The reaction [C6H6N]* + Ru(tmm)(CO)3 → [C6H6N]Ru(tmm)(CO)2* + CO (Ru(tmm)(CO)3 = tricarbonyl(trimethylenemethane)ruthenium) at a full inhibitor layer of aniline (bound by aniline → C6H6N* + H*; 1.7 per nm²) on bare amorphous HfO2 (1.19 nm² cell) was studied in optB88-vdW//r²SCAN+rVV10 (remark: not checked against measurements; one patch of a glass that a learned potential made), where its reaction energy (from the separated reactants to the adsorbed products) equals 0.87 eV and its reaction energy (from the separated reactants to the separated products) equals 0.83 eV.